Calculated properties

When ordered As₄Se₀.₅S₂.₅ in C2/m is calculated with r²SCAN+D3(BJ), the average nearest-neighbor distance at the 6-coordinate As site is 2.809 Å.